Simulation summary

Im-3m Mo(111) on R-3m Bi2Te2Se(0001) was studied in r2SCAN+rVV10 (remark: this method failed a lab check: work of separation), where its work of separation equals 1.97 J/m².